DFT results

At the PBE level, a neutral S vacancy in rhombohedral Hf2CS in R-3m, rhombohedral (28-atom supercell) shows a density of electronic states g(E) within roughly 0.4 eV on either side of the Fermi level of 0.312 states/eV per atom.